Calculated properties

free-standing Hf₀.₅Zr₀.₅O₂ slab (parent phase: polar orthorhombic Pca21, orientation: (101), cation layers: 8), clean slab, biaxial strain of +1.5%, polar axis along c, alternating Hf/Zr layers; one-shot HSE06 on r2SCAN+rVV10 orbitals and geometries (remark: not checked against measurements; includes the effect of the field from its faces' net charge; it may have no barrier to the lower form; only metastable); surface excess energy per unit area, averaged over both sides and referenced to the equally strained crystal 1.701 J m⁻²; energy with respect to strain-free monoclinic bulk (P21/c) 586.4 meV per cation
an O vacancy with added NH near the interface of amorphous Al2O3 on amorphous InGaZnO4, 1.5 Å into the amorphous InGaZnO4 from interface 1; r2SCAN meta-GGA (remark: one site in one model; shallow levels aren't counted; the passivant doesn't stay bonded at the defect; includes a wider rearrangement of the stack); equilibrium trap charge state with EF at Ev of a-InGaZnO₄ 4 e; equilibrium charge state at EF = EC in a-InGaZnO₄ 0.00 e
reaction B2* → 2 B* on Si-terminated CoSi₂(111); harmonic transition-state theory on r2SCAN+rVV10//rev-vdW-DF2 (remark: the same calculation in rev-vdW-DF2 missed its lab check on barriers; the saddle has no imaginary mode on a rigid slab; the barrier may be too low, as DFT didn't follow the whole path); lg(k_fwd/s⁻¹) at 200 °C -7.5; lg(k_fwd/s⁻¹) at 300 °C -3.9; lg(k_fwd/s⁻¹) at 400 °C -1.3; log10 of the backward rate constant in site⁻¹ s⁻¹ at 300 °C and unit coverages 3.3
gas-phase reaction MgCp(NHtBu) → MgCp + NHtBu; a collision-limit estimate on r2SCAN-D4//PBE0-D3(BJ) (remark: not checked against measurements); log₁₀ of the upper-bound high-pressure-limit rate coefficient in s⁻¹ at 200 °C -14.3; log₁₀ of the upper-bound high-pressure-limit rate coefficient in s⁻¹ at 300 °C -8.5; log₁₀ of the upper-bound high-pressure-limit rate coefficient in s⁻¹ at 400 °C -4.4
3C-SiC (F-43m) with P on 1.56% of the C sites (7.6×10²⁰ cm⁻³), periodic array of neutral dopants, at the undoped r2SCAN lattice, no spin-orbit coupling; r2SCAN meta-GGA (remark: not checked against measurements); energy shift of the top of the valence band on doping, with the cores of the host atoms lined up -0.008 eV; retained spectral weight at the valence band maximum (VBM) 99 %; fraction of the valence band edge state on phosphorus 2.1 %; shift of the conduction band minimum on doping, referenced to the host atomic cores -0.062 eV; retained spectral weight at the conduction band minimum (CBM) 99 %; P character of the CBM 1.7 %
Co₂(CO)₈ in solid form, molecular crystal, SG P21/m, 4 f.u./primitive cell; r2SCAN+rVV10//rev-vdW-DF2 (remark: the same calculation in rev-vdW-DF2 missed its lab check on differences between like compounds; melting and decomposition are ignored); decimal logarithm of the saturated vapour pressure in Pa at -50 °C -5.7; decimal logarithm of the saturated vapour pressure in Pa at 0 °C -1.4; decimal logarithm of the saturated vapour pressure in Pa at 25 °C 0.1; decimal logarithm of the saturated vapour pressure in Pa at 50 °C 1.5; temperature for a sublimation pressure of 1 Torr 337 K
free-standing slab model of the (011) surface of polar orthorhombic Pmn2_1 HfO₂ containing 5 cation layers, indexed on a 3.4 × 5.1 × 3.8 Å cell, with 1 × (OH⁻ added on the positive face and H⁺ added on the negative face) per 43 Å² cell, faces named by its polarization as cut; r2SCAN+rVV10 (remark: not checked against measurements; the film left that phase as it relaxed, and what it became depends on the search); surface excess energy per unit area relative to the parent crystal and gaseous H₂O at 0 K, averaged over both sides 1.119 J m⁻²; E_form from bulk monoclinic P21/c and free molecular H₂O at 0 K 413.4 meV per cation
calcium and silicon co-doped AlN, hexagonal BN-like polymorph with planarity enforced, 4.17% and 4.17% of cation sites respectively, unstressed, disorder represented by a single Al₄₄Ca₂Si₂N₄₈ quasirandom cell; r2SCAN meta-GGA (remark: not checked against measurements); ΔE relative to wurtzite 253.2 meV per formula unit
α-quartz GeO₂, Mg dopant on a Ge site; DD-RSH-CAM (remark: this charge state isn't settled); closest magnesium–oxygen distance, charge state +4 2.00 angstrom; off-center displacement of Mg (charge state +4) 2.42 angstrom; closest magnesium–oxygen distance, charge state +3 1.83 angstrom; off-center displacement of Mg (charge state +3) 2.29 angstrom; closest magnesium–oxygen distance, charge state -1 1.85 angstrom; off-center displacement of Mg (charge state -1) 0.37 angstrom
the aqueous cleavage of the Si-O bond of Si(OH)2F-OSi(OH)3 (a cluster model of SiO2) by acid hydrolysis with H3O⁺, 3 further explicit waters, etchant at 1 mol/L, associative path; DLPNO-CCSD(T)/CBS//B3LYP-D4 plus ωB97M-V/SMD solvation (remark: this method missed its lab check; probably too high, as the hydronium must stay beside the bond); effective activation Gibbs energy at 25 °C (maximum rise above the lowest preceding minimum, reactants included) 91.0 kJ mol⁻¹; log₁₀(k_TST/s⁻¹) per bond (25 °C, [etchant] = 1 M) -3.2
Ti(OtBu)4 adsorbed on α-cristobalite SiO2(101) with 4.9 single silanols per nm², adsorbed without dissociation, 0.61/nm²; r2SCAN+rVV10; E_def(surface) 0.24 eV; adsorbate preparation energy 0.14 eV; adsorbate-surface interaction energy relative to the deformed fragments -1.70 eV; nonlocal dispersion component of E_ads -0.63 eV
reaction of the adsorbed tetramethylethylenediamine complex Co(tmeda)Cl₂ with adsorbed Al(C₂H₅)₃ to yield the adsorbates Co(tmeda)Cl and Al(C₂H₅)₃Cl on CoAl(110) terminated by aluminum and cobalt, tmeda: tetramethylethylenediamine; optB88-vdW//rev-vdW-DF2 (remark: the same calculation in rev-vdW-DF2 missed its lab check; only an estimate, as no saddle converged); energy barrier measured from the isolated adsorbed reactants 1.01 eV
ScSi (Cmcm), interstitial Si, in an open site, not as a dumbbell, lowest such form found; PBEsol + dilute-defect thermodynamics (remark: not checked against measurements); effective defect formation energy E_f,eff from the local Arrhenius slope of concentration at 300 °C, stoichiometric compound 2.95 eV; E_f^eff (300 °C, 0.2 at.% excess Sc) 5.06 eV; E_f^eff (300 °C, 0.2 at.% excess Si) 1.64 eV
dissociation of gaseous Al(SH)₃ into Al(SH)₂ and SH; PBE0-D3(BJ)//ωB97X-D3(BJ) (remark: not checked against measurements); bond cleavage energy at 0 K 3.84 eV
BPSG oxide with atomic ratios B/Si = 3/14 and P/Si = 2/14 (simulation cell Si₂₈B₆P₄O₇₅), one He atom, solute at rest in its lowest-energy site in one amorphous cell, centred 3.15 Å from the nearest atom of the solute-free host, minimum solute–host separation r(He–O) = 3.16 Å; r2SCAN+rVV10 (remark: the glass is a bond-switching model); maximum guest harmonic frequency in the frozen-host approximation 90 cm^-1
elementary step Ru(C₂H₅)* + * → Ru(C₂H₄)* + H* on Ru(10-15); rev-vdW-DF2 (remark: this method missed its lab check; the barrier may be too low, as DFT didn't follow the whole path); Ea from the adsorbed reactant 0.23 eV